Computed values

1. 3C-SiC (F-43m), O on C's site next to a vacancy of Si, 3C polytype, charge +1, spin 3/2, about C3v symmetry, nucleus: C with 3 Si at 1.84 to 1.85 Å, with the most spin, mean of 3 alike: r2SCAN on HSE06 geometries (remark: a state with opposed spins is lower; not HSE06's ground state) net spin on the atom (in its Voronoi cell) 0.763 electrons
2. Si, substitutional Ga neighboring an interstitial Fe atom, charge +1, spin 2, about Cs symmetry, nucleus: Si with 3 Si at 2.35 to 2.40 Å, 1 Ga at 2.49 Å and 1 Fe at 2.62 Å, 2.62 Å from the atom with the most spin, mean of 2 alike: PBEsol on HSE06 geometries net spin on the atom (in its Voronoi cell) 0.080 electrons
3. m-HfO2, F atom occupying an O lattice site neighboring a N atom occupying an O lattice site, charge +1, spin 1/2, on the O site with 3 Hf at a mean 2.08 Å and the O site with 3 Hf at a mean 2.08 Å, about C1 symmetry, nucleus: Hf with 6 O at 2.03 to 2.24 Å and 1 N at 2.18 Å, 2.18 Å from the atom with the most spin: r2SCAN on HSE06 geometries (remark: this charge is never the stable one) net spin on the atom (in its Voronoi cell) -0.009 electrons
4. β-Si3N4, interstitial Ta atom, charge +2, spin 3/2, about S6 symmetry, nucleus: Si with 4 N at 1.72 to 1.79 Å, 3.47 Å from the atom with the most spin, mean of 6 alike: DD-PBE0 on HSE06 geometries net spin on the atom (in its Voronoi cell) 0.008 electrons